Calculated properties

- IrLiSSe (R3m): vdW-DF2 volume 23.2 Å³/atom
- Cu2Se2SiSrTe2 (C2): r2SCAN mean electron mass 0.43 m_e